RbTlMgBr6 (space group P312) by r2SCAN+rVV10 shifted to the HSE06 gap -> real part of the refractive index at 589 nm with the electric field perpendicular to c 2.04, index of refraction along c at a wavelength of 589 nm 1.93
triclinic C11H15N3OS (space group P-1, No. 2) by r2SCAN+rVV10 shifted to the HSE06 gap -> RI at 589 nm (vibration direction 44° from a) 1.56, index of refraction at 589 nm for light polarized 23° from the c-axis 1.80, index of refraction at 42° to the b-axis for a wavelength of 589 nm 2.04
CuBrCl4 (space group C2/c) by r2SCAN+rVV10 shifted to the HSE06 gap -> RI at 589 nm (vibration direction 27° from a) 1.24, refractive index n along [010] at λ = 589 nm 1.71, index of refraction at 589 nm for light polarized 33° from the c-axis 2.63
rhombohedral Ba7Pt(BO3)6 (space group R-3, No. 148) by r2SCAN shifted to the HSE06 gap -> real part of the refractive index at 589 nm with the electric field perpendicular to c 1.85, index of refraction along c at a wavelength of 589 nm 1.87
orthorhombic PbSnBrCl3 (space group Cmcm, No. 63) by r2SCAN+rVV10 shifted to the HSE06 gap -> real part of the refractive index for E ∥ a at 589 nm 2.16, refractive index n along [010] at λ = 589 nm 2.09, index of refraction along c at a wavelength of 589 nm 2.30
tetragonal K2Mg2BiSb (space group P4mm, No. 99) by r2SCAN+rVV10 shifted to the HSE06 gap -> real part of the refractive index at 589 nm with the electric field perpendicular to c 3.42, index of refraction along c at a wavelength of 589 nm 3.38
monoclinic Na3Bi2NpS6 (space group C2/m, No. 12) by r2SCAN shifted to the HSE06 gap -> refractive index along c* at a wavelength of 589 nm 2.60, RI at 589 nm (vibration direction 20° from a) 2.81, index of refraction at 20° to the b-axis for a wavelength of 589 nm 2.81
trigonal NiMnSe2 (space group P-3m1, No. 164) by r2SCAN shifted to the HSE06 gap -> real part of the refractive index at 589 nm with the electric field perpendicular to c 4.16, index of refraction along c at a wavelength of 589 nm 4.33
orthorhombic Ce3PuO8 (space group Cmmm, No. 65) by r2SCAN shifted to the HSE06 gap -> real part of the refractive index for E ∥ a at 589 nm 2.51, refractive index n along [010] at λ = 589 nm 2.53, index of refraction along c at a wavelength of 589 nm 2.46
Sr5GeBi2 (space group Pnma) by r2SCAN shifted to the HSE06 gap + spin-orbit coupling -> real part of the refractive index for E ∥ a at 589 nm 3.81, refractive index n along [010] at λ = 589 nm 3.67, index of refraction along c at a wavelength of 589 nm 3.62
monoclinic Ag3PdBr7 (space group Cm, No. 8) by r2SCAN+rVV10 shifted to the HSE06 gap -> index of refraction at 589 nm for light polarized 51° from the c-axis 1.99, refractive index n along [010] at λ = 589 nm 2.49, RI at 589 nm (vibration direction 20° from a) 2.48
tetragonal SrYCu2O5 (space group P4/mmm, No. 123) by r2SCAN shifted to the HSE06 gap -> real part of the refractive index at 589 nm with the electric field perpendicular to c 4.36, index of refraction along c at a wavelength of 589 nm 6.20
K3ReO2(CN)4 (space group P-1) by r2SCAN shifted to the HSE06 gap -> index of refraction at 589 nm for light polarized 54° from the c-axis 1.68, index of refraction at 26° to the b-axis for a wavelength of 589 nm 1.73, RI at 589 nm (vibration direction 23° from a) 1.83
monoclinic ZnInVCl6 (space group C2, No. 5) by r2SCAN+U+rVV10 shifted to the HSE06 gap -> index of refraction at 589 nm for light polarized 36° from the c-axis 1.47, RI at 589 nm (vibration direction 34° from a) 1.98, refractive index n along [010] at λ = 589 nm 2.07
monoclinic K3Li2ZnF8 (space group C2/m, No. 12) by r2SCAN shifted to the HSE06 gap -> refractive index n along [010] at λ = 589 nm 1.38, index of refraction at 589 nm for light polarized 23° from the c-axis 1.44, RI at 589 nm (vibration direction 27° from a) 1.75
CuPtWO6 (space group Pc) by r2SCAN shifted to the HSE06 gap -> RI at 589 nm (almost normal to the bc plane) 2.87, refractive index n along [010] at λ = 589 nm 2.96, index of refraction at 589 nm for light polarized 6° from the c-axis 3.19